DFT (r2SCAN) gives the Ti-S pair (Ti on Cu's site and S on Cu's site) in Cu (space group Fm-3m) (108-site supercell, 2.40 Å apart, on lattice sites 2.53 Å apart, sharing 4 host neighbours) a change in the relaxation volume on pairing of 0.1 Å³, a largest displacement of a host atom of 0.13 Å, a Bader charge of Ti of 1.40 e, a shortest Ti-Cu distance of 2.57 Å, a displacement of Ti off the lattice site of 0.07 Å and a Bader charge of S of -0.84 e.